According to CCSD(T)//ωB97X-D3(BJ), the reaction TaO(NH₂)₂(g) + e⁻ → TaO(NH₂)⁺(g) + NH₂(g) + 2e⁻ (remark: not checked against measurements) has a thermochemical threshold at 0 K of 11.78 eV. At the DFT-PBEsol level, the band of the antisymmetric deformation of CH3 bonded to N (the lower in wavenumber of 2 such; 2 modes per cell) at the reacting site after the step SiMe3(NMe2) → SiMe3* + NMe2* on bare m-HfO₂(-111) (cell area 1.3 nm²) (remark: such values missed their lab check in r2SCAN+rVV10; the product may have lower forms) shows an intensity-weighted centroid of the harmonic frequencies of 1401 1/cm. At the rev-vdW-DF2 level, the reaction NCHO* + O* → NCO* + OH* on Cu(111) shows a C-H bond length in the transition state (breaking bond) of 1.28 angstrom, a d_TS(H-O), forming bond of 1.42 angstrom, a transition-state imaginary-mode wavenumber with immobile slab atoms, sign dropped of 1229 1/cm, a transition-state net Bader charge of the adsorbate of -1.52 e and a ΔZPE‡ (forward) of -0.15 eV. At the PBEsol + transition-state theory with r2SCAN vibrations level, titanium monosilicide (Pnma) (off-stoichiometric, +0.2 at.% Ti) (remark: the same calculation in r2SCAN missed its lab check on diffusion in compounds; leaves out a mechanism that could be faster; a lower path may exist) shows an activation energy for net-transport (non-tracer) diffusion of whole formula units along the c axis at 300 °C of 3.56 eV, a log10 of the mass-transport (not tracer) diffusion coefficient of whole formula units in cm²/s at 100 °C along the c axis of -50.4, a log10 of the mass-transport (not tracer) diffusion coefficient of whole formula units in cm²/s at 300 °C along the c axis of -33.6 and a log10 of the mass-transport (not tracer) diffusion coefficient of whole formula units in cm²/s at 400 °C along the c axis of -29.0.